LDA (VWN) gives MoWSe2Te2 (space group P-6m2, No. 187) a mean electron effective mass of 0.69 electron masses.